Simulation summary

HISS run on ZnPdPtSc (space group I-4m2, No. 119) finished: density of states N(E) averaged over approximately EF ± 0.2 eV = 0.263 states/eV per atom, average electron speed at the Fermi level = 8.055 10⁵ m/s
r2SCAN-L run on PdRuZrSi2 (space group I-4m2, No. 119) finished: density of states N(E) averaged over approximately EF ± 0.2 eV = 0.433 states/eV per atom
PBEsol+SOC run on Al2HfSi (space group I-4m2, No. 119) finished: density of states N(E) averaged over approximately EF ± 0.2 eV = 0.241 states/eV per atom, average electron speed at the Fermi level = 5.104 10⁵ m/s
LDA run on Au (space group Fm-3m) finished: density of states N(E) averaged over approximately EF ± 0.2 eV = 0.293 states/eV per atom, average electron speed at the Fermi level = 13.14 10⁵ m/s
r2SCAN run on SnIn3Ca2 (space group Cm, No. 8) finished: density of states N(E) averaged over approximately EF ± 0.2 eV = 0.347 states/eV per atom, Drude plasma energy ħω_p averaged over directions = 3.571 eV, ρ0λ averaged over transport directions = 26.46 10⁻¹⁶ Ω m²
HISS run on PdCeP (space group P6_3/mmc, No. 194) finished: density of states N(E) averaged over approximately EF ± 0.2 eV = 0.184 states/eV per atom, spin polarization around the Fermi energy = 31.29 %, largest on-site spin moment = 0.998 Bohr magnetons
HSE12s run on 3R-NbSe2, under biaxial strain of +1% in the (0001) plane finished: density of states N(E) averaged over approximately EF ± 0.2 eV = 0.804 states/eV per atom, average electron speed at the Fermi level = 2.653 10⁵ m/s
HSE06 run on PtIr2 (space group I4/mmm, No. 139) finished: density of states N(E) averaged over approximately EF ± 0.2 eV = 0.880 states/eV per atom, average electron speed at the Fermi level = 5.947 10⁵ m/s